AM05 predicts that FeGaHfPd [I-4m2, No. 119] has a net moment of 0.0 μB per atom.